Calculated properties

1. K2NaI3 (space group Immm): r²SCAN mean electron effective mass 0.33 m_e
2. Cd3MgSeTe3 (space group P3m1): rMS-RPBEl mean electron effective mass 0.12 m_e
3. Ga2S5 (space group C2/m): r²SCAN+D3(BJ) mean electron effective mass 0.35 m_e
4. CdMgO2 (space group R3m): r²SCAN mean electron effective mass 0.24 m_e
5. Mg3HgTeSe3 (space group Amm2): r²SCAN mean electron effective mass 0.15 m_e
6. K2Fr4IBr5 (space group Cm): GGA-PBEsol mean electron effective mass 0.33 m_e
7. GaAlNaLiS4 (space group I-4): GGA-PBEsol mean electron effective mass 0.35 m_e
8. Cd2Mg2SeTe3 (space group Fmm2): GGA-PBEsol mean electron effective mass 0.12 m_e
9. silver tetrathiophosphate (space group I-42m): r²SCAN mean electron effective mass 0.23 m_e
10. SnZnAu2S3Se (space group P1): r²SCAN+SOC mean electron effective mass 0.57 m_e
11. potassium dichloroiodate(I) (space group P6_3/mmc): SCAN+rVV10 mean electron effective mass 0.81 m_e
12. CaKBN2 (space group I-4m2): HSE mean electron effective mass 0.52 m_e